Simulation summary

Compound & System & Theory & Remark & Base-10 logarithm of the defect diffusivity in cm²/s at 100 °C, Fermi energy at the conduction band edge, with trapping at charge -1 & Base-10 logarithm of the defect diffusivity in cm²/s at 200 °C, Fermi energy at the conduction band edge, with trapping at charge -1 & Base-10 logarithm of the defect diffusivity in cm²/s at 300 °C, Fermi energy at the conduction band edge, with trapping at charge -1 & Base-10 logarithm of the defect diffusivity in cm²/s at 400 °C, Fermi energy at the conduction band edge, with trapping at charge -1 \\
\hline
interstitial hydrogen in amorphous Ga2O3 & 180-atom supercell, sample 3 & HSE06 (relaxed in HSE06) + transition-state theory with r2SCAN prefactors & a learned potential made the glass; the activation energy is too high, to judge by measurements & -14.3 & -11.8 & -10.2 & -9.0 \\